- trigonal WTi2 (P-3m1, no. 164): r2SCAN meta-GGA cell volume per atom 16.3 Å³ per atom
- orthorhombic Cu2GeTeS2 (Imm2, no. 44), Co atom occupying a Cu lattice site (CoCu): the study of a defect (r²SCAN, along one configuration coordinate) defect emission linewidth (FWHM) at T = 300 K 0.19 eV, total Huang-Rhys (HR) factor of the defect centre 4.7
- triclinic PtNi7Si8(-111) surface (P-1, no. 2), no spin: r2SCAN meta-GGA work function 4.68 eV
- tetragonal Mn2RaP2 (I4/mmm, no. 139): HSE06 hybrid DFT computed smallest direct band-gap energy E_g,dir 1.32 eV
- trigonal AlCo2Si2 (P-3m1, no. 164): RPA on RPBE's orbitals, for r²SCAN's lowest face surface energy γ (RPA) 1.84 J m⁻²
- cubic CoTcTi2(210) surface (Fm-3m, no. 225): r2SCAN meta-GGA E_surf 2.94 J m⁻²
- tetragonal MoGaO4 (I4_1md, no. 109): r²SCAN+U, at 300 K with vibrations finite-temperature volume V at 300 K (r²SCAN+U, vibrations included) 10.70 Å³ per atom
- quartz-type boron phosphate: r²SCAN+rVV10 shear modulus of elasticity 90 GPa, elastic modulus (E) 208 GPa